With GGA-PBEsol, we obtain for rhombohedral ordered Cd0.4Hg0.2Zn0.4S in R3m (remark: without LO-TO splitting) a highest zone-center phonon of 330 cm⁻¹.